Computed values

When an O atom (in a molecule with no bond to the surface; bonded to H and O; accepting an H bond from O, donating an H bond to O) of intact adsorbed H2O2 on α-cristobalite SiO₂(101) with 4.9 Q³ silanols/nm² (θ = 0.61 nm⁻²) is calculated with r²SCAN ΔSCF on r²SCAN+rVV10 geometries (remark: its lab check passed, but had no case like this; less sure, as electrons probably drifted into a level that the hole pulls down), the O 1s binding energy (referenced to the vacuum level of the adsorbate-free surface, calibrated to one measured line) is 540.28 eV, the binding energy offset of the oxygen 1s photoemission peak from the substrate's own peak is 2.31 eV and the final-state contribution to the O 1s core-level shift relative to the substrate peak is 0.43 eV.